## Hf2TiNiSi4 (space group Pm)
DFT-LDA results
remark: doubtful: it includes the strain energy of another functional's geometry
formation energy: -0.59 eV per atom

## BP (boron phosphide) (space group P-6m2), started as WC type
MACE-MPA-0 (machine-learned potential) results
remark: doubtful: it includes the strain energy of another functional's geometry
formation energy: 1.04 eV per atom
experimental value: BP (cubic, F-43m): formation enthalpy -29 kcal/mol (295 K, from violet phosphorus)

## CaZn2O3 (space group P3m1)
DFT (PBEsol) results
formation energy: -1.88 eV per atom

## Ba2TiSnO6 (space group P4/mmm)
DFT (PBEsol) results
formation energy: -2.74 eV per atom

## RbAgO (space group I4/mmm)
PW91 results
remark: doubtful: it includes the strain energy of another functional's geometry
formation energy: -0.81 eV per atom

## In4Al2B2Sb3As5 (space group Amm2)
DFT-LDA results
formation energy: 0.01 eV per atom

## VRuSi (space group P-62m)
PET-OMat-S (machine-learned potential) results
formation energy: -0.49 eV per atom

## Na3CuO3 (space group P42/mnm)
SevenNet-l3i5 (machine-learned potential) results
formation energy: -1.15 eV per atom